Calculated properties

When Pb6SiO8 in F-43m is calculated with DFT-PBEsol, the hole conductivity effective mass (directional harmonic mean) is 2.077 m₀.
When In2AlGaSe4 in P1 (+1.6% biaxial strain in the (010) plane) is calculated with DFT-r2SCAN, the hole conductivity effective mass (directional harmonic mean) is 0.321 m₀.
We ran DFT (LDA) on In2S3 (indium sulfide) in R-3c, No. 167 (remark: doubtful: the gap is so narrow that the bands may be inverted) and found that its hole conductivity effective mass (directional harmonic mean) is 0.666 m₀.
When C11H17NO3 in P1, No. 1 (+1.5% strain along [001], no Poisson relaxation) is calculated with rVV10 (remark: doubtful), the hole conductivity effective mass (directional harmonic mean) is 4.620 m₀.
When CdBe7S5Se3 in P3m1 is calculated with DFT-r2SCAN, the hole conductivity effective mass (directional harmonic mean) is 0.703 m₀ and the median photon energy of the optical transitions is 7.376 eV.
When C10H12O8 in P-1, No. 2 (at a pressure of 1 GPa) is calculated with rVV10 (remark: doubtful), the hole conductivity effective mass (directional harmonic mean) is 4.931 m₀.
We ran rev-vdW-DF2 on GeI2 (germanium diiodide) in P63mc, No. 186 and found that its hole conductivity effective mass (directional harmonic mean) is 1.444 m₀, its G_H is 9.70 GPa, its modulus of elasticity (Hill average) is 24.49 GPa, its elastic stiffness constant C11 is 39.22 GPa and its elastic stiffness constant C12 is 12.25 GPa.
When GaScB2N4 in I-4m2 is calculated with DFT-PBEsol, the hole conductivity effective mass (directional harmonic mean) is 0.584 m₀.
When CuGa2PS2 in I-4m2, No. 119 (uniaxially strained by +1.5% along [001]) is calculated with TM, the hole conductivity effective mass (directional harmonic mean) is 0.371 m₀, the strain energy is 0.725 meV per atom and the uniaxial stress σ (positive in tension) is 0.956 GPa.
When BeMg3S4 in I-42m, No. 121 is calculated with vdW-DF2, the hole conductivity effective mass (directional harmonic mean) is 0.671 m₀.
When NaSr2Ca2B3N6 in Fmmm, No. 69 is calculated with LMBJ, the hole conductivity effective mass (directional harmonic mean) is 0.929 m₀.
We ran DFT-PBEsol on FrCu3S2 in P-3m1, No. 164 and found that its hole conductivity effective mass (directional harmonic mean) is 0.637 m₀, its G_H is 9.44 GPa, its modulus of elasticity (Hill average) is 24.38 GPa, its elastic stiffness constant C11 is 37.67 GPa and its elastic stiffness constant C12 is 12.25 GPa.
We ran DFT-r2SCAN on Al5GaN5As in P1, No. 1 ((001) in-plane biaxial strain of +2.4%) (remark: doubtful) and found that its hole conductivity effective mass (directional harmonic mean) is 0.741 m₀.
We ran DFT-PBEsol on LaYAl2O6 in Imm2, No. 44 (remark: doubtful) and found that its hole conductivity effective mass (directional harmonic mean) is 1.021 m₀.
When CdMnSe2 in Cm is calculated with mBJ (remark: doubtful), the hole conductivity effective mass (directional harmonic mean) is 0.648 m₀.
When SnPt2Se6 in C2/m, No. 12 (uniaxially strained by +1% along [010]) is calculated with rev-vdW-DF2 (remark: doubtful: the gap is so narrow that the bands may be inverted), the hole conductivity effective mass (directional harmonic mean) is 0.333 m₀.